| Crystal | Space group | Method | Temperature derivative of the energy gap near 300 K at constant lattice parameters, from r2SCAN lattice dynamics [meV/K] |
|---|---|---|---|
| calcium niobium oxynitride | Pmc21 | r²SCAN | -0.523 |